Computed values

crystal, system, method, remark, infrared intensity per cell for polarization perpendicular to the surface [km/mol]
α-cristobalite SiO2(101) with a single-silanol density of 4.9 nm⁻², "band of the Si-O stretch of OH bonded to Hf and Si (one mode per cell) at the reacting site after the step Hf-O-H* + Hf(NMe2)4 → Hf-O-Hf(NMe2)3* + HNMe2 (earlier: HfCl4 binds at O-H and loses Cl as HCl, then H2O replaces the grafted group's Cl with OH, releasing HCl (three times)), 1.6 nm² supercell", r2SCAN+rVV10, not checked against measurements; the product may have lower forms, 18